PET-OMat-S (machine-learned potential) run on (010)-oriented ordered In0.5Ga0.5Sb surface in Cm, 5.7 Å thick finished: surface energy = 0.16 J/m2